First-principles data

elementary step hfac* + CH3OH* → H(hfac)* + CH3O* over Rh(111), Hhfac: hexafluoroacetylacetone (enol), hfac: hexafluoroacetylacetonate by rev-vdW-DF2 (remark: not checked against measurements) => surface reaction energy ΔE, each adsorbate in its own cell -0.13 eV
amorphous Si3N4 with 4.3 NH2 and 4.3 NH per nm², reaction [C5H7O2]* + TiCl4 → Cl* + [C5H7O2]TiCl3 at a full inhibitor layer of acetylacetone (enol) (bound by Hacac + NH2* → C5H7O2* + NH3; 3.4 per nm²), 1.16 nm² cell by rev-vdW-DF2//r2SCAN+rVV10 (remark: not checked against measurements; its edge-sharing tetrahedra may be unusually reactive; one patch of a glass that a learned potential made; the slab has a lower form) => reaction energy before product desorption, relative to the separated reactants -1.16 eV, reaction energy including product desorption, relative to the separated reactants -0.28 eV